Computed values

orthorhombic La2STe2(100) slab in #36, 9.0 Å film; DFT-PBEsol; E_vac − E_CBM: 3.31 eV
rhombohedral TiSiC2(11-20) slab in #160, 6.3 Å film; DFT-HSE06 (remark: doubtful: the cells may differ in a second way, such as a distortion that only some of them made, so their differences needn't come from the stated change); E_vac − E_CBM: 3.48 eV
RbLi2F3 in I4/mmm, (100) surface, 3.9 Å film; HISS; E_vac − E_CBM: 0.76 eV
rhombohedral aluminum chloride (AlCl3) in #148, isolated sheet, 3 layers; rev-vdW-DF2; E_vac − E_CBM: 2.54 eV
monoclinic WMo2Se4Te2 in #8, isolated sheet, 2 layers; N12-SX (remark: doubtful); E_vac − E_CBM: 4.32 eV
orthorhombic YTaN2O(100) slab in #62, 11.4 Å film; optPBE-vdW; E_vac − E_CBM: 3.56 eV
orthorhombic barium sulfate (BaSO4) in #62, (001)-oriented surface, 3.6 Å film; DFT-HSE06; E_vac − E_CBM: 1.62 eV
W2S3Te in C2/m, sheet, 2 layers; r2SCAN+D3(BJ); E_vac − E_CBM: 3.37 eV
monoclinic Cs2Ga2As2O(110) slab in #12, 3.8 Å film; HISS+SOC; E_vac − E_CBM: 1.40 eV
TiSn4S5Se5, neutral selenium monovacancy (site 1 of 5) in a sheet, 30-atom cell; DFT-r2SCAN; E_vac − E_CBM: 5.26 eV
cubic Ba2OsH6(111) slab in #225, 13.8 Å film; DFT-HSE06; E_vac − E_CBM: 0.78 eV
monoclinic CsThS2F(010) slab in #11, 4.2 Å film; DFT-r2SCAN; E_vac − E_CBM: 1.92 eV